Calculated properties

r2SCAN run on CuInO3 (Cmcm), no spin finished: calculated minimum direct energy gap = 0.54 eV
HSE06 run on pyrite-type osmium ditelluride finished: calculated minimum direct energy gap = 0.52 eV, calculated Eg (with SOC) = 0.29 eV
HSE06 run on Ca3C3Se (P-6m2, #187) finished: calculated minimum direct energy gap = 2.77 eV, calculated Eg (with SOC) = 1.89 eV
HSE06 run on Ba2SrNiNb2O9 (P-3m1, #164) finished: calculated minimum direct energy gap = 4.43 eV
HSE06 run on NaMg2GaTe4 (I-42m, #121) finished: calculated minimum direct energy gap = 2.80 eV, calculated Eg (with SOC) = 2.49 eV
HSE06 run on Cs(H2S)2(SeH) (Pmc2_1, #26) finished: calculated minimum direct energy gap = 4.10 eV, calculated Eg (with SOC) = 4.01 eV, calculated density = 2.37 g/cm³, formation energy with respect to competing phases = 3 meV per atom
HSE06 run on Li4In6Se11 (C2, #5) finished: calculated minimum direct energy gap = 2.06 eV
HSE06 run on SbSe2 (C2/m) finished: calculated minimum direct energy gap = 1.75 eV
r2SCAN run on KNa3Nb2SbAsO12 (C2/m, #12) finished: calculated minimum direct energy gap = 3.49 eV
HSE06 run on NaSiO(OH)3 (P63) finished: calculated minimum direct energy gap = 7.16 eV
HSE06 run on Ca2PbSnSi2O10 (P-1) finished: calculated minimum direct energy gap = 4.12 eV
HSE06 run on Cd5ZnO6 (C2/m, #12) finished: calculated minimum direct energy gap = 1.07 eV